DFT results

When Ca1 O4 Pd3 (space group Pm$\bar{3}$n, no. 223) is calculated with r2SCAN, the Pugh's ratio B/G is 3.01, the speed of longitudinal sound waves is 6.01 km s⁻¹, the transverse elastic wave velocity v$_t$ is 2.88 km s⁻¹, the Debye sound velocity v$_D$ is 3.24 km s⁻¹, the Debye temperature (Θ$_D$) is 422 K and the minimal lattice thermal conductivity (k$_{min}$) is 1.3 W m⁻¹ K⁻¹.
We ran r2SCAN on Ni1 Pd2 Sc5 (space group Pbam, no. 55) and found that its ρλ product along the least favorable axis is 31.3 ×10⁻¹⁶ Ω m².
When Ba2P2O7 (space group Amm2) is calculated with r2SCAN, the electron DOS effective mass is 0.66 m_0, the effective density of states for electrons at T = 300 K is 1.4e+19 cm⁻³, the ΔE to next CB is 0.70 eV, the m$_h$* is 2.6 m_0, the hole density-of-states effective mass is 3.7 m_0 and the effective valence band density of states (300 K) is 1.8e+20 cm⁻³.
When Rb2NpZrO6 (space group Fm-3m) is calculated with r2SCAN, the electron effective mass m* is 3.30 m_0.
When Al3 Ga2 Ir1 Sc3 (space group P$\bar{6}$2m, no. 189) is calculated with r2SCAN, the interband contribution to ε$_2$ at 3 eV is 13 and the interband contribution to ε$_2$ at 5 eV is 9.9.
When La3Pt (space group Pnma) is calculated with r2SCAN, the width of the photon-energy range with hyperbolic dispersion is 0.00 eV and the ⟨ε$_2$^inter⟩ (800–2500 nm) is 55.
When Al3 Au2 Sc3 (space group P$\bar{6}$2m, no. 189) is calculated with r2SCAN, the density of states at the Fermi level is 0.48 per eV per atom.
We ran r2SCAN on Ag2 In2 Li2 Sc1 Y1 (space group P$\bar{4}$m2, no. 115) and found that its shortest Ag–In bond length is 2.88 Å, its shortest Li–In bond length is 2.88 Å, its shortest Li–Sc bond length is 2.88 Å, its shortest Sc–Ag bond length is 2.88 Å and its shortest Y–Ag bond length is 2.97 Å.
We ran r2SCAN+rVV10 on Er1 K2 Nd1 Te4 (space group P2/m, no. 10) (remark: 4f levels left out) and found that its calculated minimum direct band gap is 1.50 eV, its calculated fundamental gap including spin–orbit effects is 1.20 eV and its calculated direct band gap with SOC is 1.20 eV.
When YMg2 (space group Pnma) is calculated with r2SCAN, the Y 4d projected DOS at the Fermi level (states/eV per Y atom) is 1.42.
We ran r2SCAN on Cu3 Mg1 Zr2 (space group P$\bar{3}$m1, no. 164) and found that its n(Zr 4d) per atom summed over filled states is 3.4, its occupied Zr 4d band center relative to the Fermi level is -2.02 eV, its n(Cu 3d) per atom summed over filled states is 9.7 and its occupied Cu 3d band center relative to the Fermi level is -3.31 eV.
We ran r2SCAN+rVV10 on C$_{12}$H$_{12}$Br$_2$N$_4$O$_3$ (space group P2$_1$, no. 4) and found that its n(N 2p) per atom summed over filled states is 3.5, its centre of gravity of the occupied N 2p states with respect to the top of the valence band is -5.27 eV, its n(Br 4p) per atom summed over filled states is 5.0 and its centre of gravity of the occupied Br 4p states with respect to the top of the valence band is -2.89 eV.
We ran r2SCAN+U on Ba2 Cu2 Fe2 La2 O11 (space group P4mm, no. 99) and found that its spontaneous magnetization is 0.29 T and its electron spin polarisation at ε$_F$ is 92 %.
We ran r2SCAN on Hf1 Ni1 Pt1 Zn1 (space group I$\bar{4}$m2, no. 119) and found that its n(Hf 5d) per atom summed over filled states is 3.4, its occupied Hf 5d band center relative to the Fermi level is -3.28 eV, its n(Ni 3d) per atom summed over filled states is 8.9, its occupied Ni 3d band center relative to the Fermi level is -2.13 eV, its n(Pt 5d) per atom summed over filled states is 8.9 and its occupied Pt 5d band center relative to the Fermi level is -4.36 eV.
When Br1 I1 Tl2 (space group P4/mmm, no. 123) is calculated with r2SCAN+rVV10, the centre of gravity of the occupied Br 4p states with respect to the top of the valence band is -2.07 eV.
We ran r2SCAN+rVV10 on Bi1 La1 Sb1 (space group Cmcm, no. 63) and found that its n(La 5d) per atom summed over filled states is 2.2, its n(La 4f) per atom summed over filled states is 0.2, its occupied La 4f band center relative to the Fermi level is -1.42 eV, its n(Bi 6s) per atom summed over filled states is 1.7, its occupied Bi 6s band center relative to the Fermi level is -11.07 eV and its n(Bi 6p) per atom summed over filled states is 3.3.